Simulation summary

rhombohedral LaYAl2O6 (space group R32) (ε_biax = -2.4% in the (0001) plane, all other strains zero) was studied in MACE-MPA-0 (machine-learned potential), where its energy difference ΔE with respect to the unstrained lattice equals 20.03 meV atom⁻¹ and its average in-plane stress (tensile positive) equals -12.97 GPa.

orthorhombic TaV3O8 (space group Amm2) (under uniaxial strain of +1% in the [010] direction) was studied in r²SCAN, where its magnetization M equals 0.3 μ_B/atom.

Ge5Si3 (space group Cm) (+1% biaxial strain in the (001) plane) was studied in optB88-vdW, where its volume equals 23 A^3/atom.

Within GGA-PBEsol, purple gold (AuAl2) (pressurized to 12 GPa) is found to have a D(E) averaged from about 0.2 eV below to about 0.2 eV above EF of 0.288 states/eV per atom and an average Fermi velocity of 10.98 10⁵ m/s.